{"compound": "MgZr₂", "space_group": "R-3m", "system": "r2SCAN structure", "method": "r²SCAN with spin–orbit coupling", "ballistic-limit conductance per cross-sectional area, current crossing the (0001) plane [×10¹⁵ S/m²]": 0.162, "ballistic-limit conductance per cross-sectional area, current crossing the (10-10) plane [×10¹⁵ S/m²]": 0.441, "ballistic-limit conductance per cross-sectional area, current crossing the (11-20) plane [×10¹⁵ S/m²]": 0.451, "ballistic-limit conductance per cross-sectional area, current crossing the (10-11) plane [×10¹⁵ S/m²]": 0.437}